Within r2SCAN, the (061) face of YCuSi₂ (Cmcm) is found to have a workfunction of 4.1 eV.

When Zr (P63/mmc) is measured, the work function is 4.21 eV (polycrystal, thermionic). Within r2SCAN, the (0001) face of hcp Zr is found to have a workfunction of 4.2 eV.

The (103) face of Ce₃Ta₂N₆ (I4/mmm) was studied in r2SCAN, where its workfunction equals 2.9 eV.

Within r2SCAN+rVV10, the (130) face of CaTi₂O₄ (Cmcm) is found to have a workfunction of 1.4 eV.